Calculations on S on N's site in Mg2NbN3 (space group C2/c) (site 4e at 0 0.1 0.25, in the growth that favours it most) with r²SCAN with HSE06 band edges (remark: further charges may be stable) yield a defect formation energy ΔH_D,q (q = +1, E_F = E_V) of 0.58 eV.
With DFT (r2SCAN), we obtain for AlIr₂Ca₂ (space group Immm, #71) a magnitude of e²qQ/h at the Ir site of 682 MHz and a highest zero-field quadrupole resonance frequency of the Ir nuclei of 345 MHz.
Calculations on Fe2Co5Si (space group Pbam) with r²SCAN with spin–orbit coupling yield a magnetocrystalline anisotropy coefficient of 0.18 MJ/m³, a magnetic anisotropy energy (MAE) of 0.014 meV per magnetic atom, a μ₀H_a of 0.26 T, a magnetic hardness parameter √(K/(μ₀M_s²)) of 0.27 and an upper limit of the energy product of 306 kJ/m³.
Calculations on F on O's site in Ba2WO3F4 (space group Cc) (site 4a at 0.06 0.41 0.18, in the growth that favours it most) with r²SCAN with HSE06 band edges yield a defect formation energy ΔH_D,q (q = 0, E_F = E_V) of 0.31 eV.
Calculations on Ce3Os (space group Pnma) with DFT (r2SCAN) yield an EFG tensor eigenvalue V_zz for Os of 32.8 ×10²¹ V/m², an asymmetry parameter η of the Os EFG tensor of 0.10, a magnitude of e²qQ/h at the Os site of 682 MHz and a highest zero-field quadrupole resonance frequency of the Os nuclei of 341 MHz.
Calculations on Cl_O in indium niobate (InNbO₄) (space group C2/m, #12) (4i site at (0.13, 0, 0.99)) with r²SCAN with HSE06 band edges (remark: further charges may be stable) yield an E_c − ε(+1/0) of 1.06 eV.
With r²SCAN+rVV10, we obtain for SiO₂ (110) (I-42d) deposited on SrZnF₄ (101) a separation work of 0.74 J/m^2 and an interfacial dipole energy of -0.13 eV.
Calculations on W_Ta in natrotantite (Ta₄Na₂O₁₁) (6b site (0, 0, 0), under growth conditions most favorable to the defect) with r²SCAN with HSE06 band edges yield a defect formation energy ΔH_D,q (q = +1, E_F = E_V) of -3.35 eV, a defect formation energy ΔH_D,q (q = 0, E_F = E_V) of 0.72 eV, a defect formation energy ΔH_D,q (q = -1, E_F = E_V) of 5.00 eV, a defect formation energy ΔH_D,q (q = -2, E_F = E_V) of 9.58 eV and a defect formation energy ΔH_D,q (q = -3, E_F = E_V) of 14.21 eV.